In-vacancy defect near the interface between Al2O3 and In0.5Ga0.5As(110), 2.6 Å into the In0.5Ga0.5As from interface 2, the lower (110) face of In0.5Ga0.5As against Al2O3, at a site bonded to 4 As / HISS (remark: one site in one model; one charge is only metastable; the defect moves or rebonds away from this site; the same calculation in HSE06 missed its lab check) / thermodynamic charge-state transition energy (+2/+1) from the valence band top of In0.5Ga0.5As -0.28 eV